DFT-r2SCAN run on amorphous InGaZnO4 quenched at 3 K/ps, Ga atom (neighbours O at 1.87, 1.89, 1.93 and 2.01 Å; H at 1.71 Å; nearest metal Zn at 2.75 Å; 1.71 Å from the defect) at an O vacancy holding one H (charge +1; as H on metal; the missing O was bonded to 1 In, 1 Ga and 2 Zn; nearest metals Zn at 1.7 Å, Zn at 1.8 Å, Ga at 2.1 Å, In at 3.0 Å and Zn at 3.2 Å) (remark: such values missed their lab check; a learned potential made the glass; includes a lasting rearrangement of the glass) finished: gallium-71 quadrupolar coupling C_Q = 17.1 MHz, asymmetry parameter of the nuclear quadrupole interaction = 0.30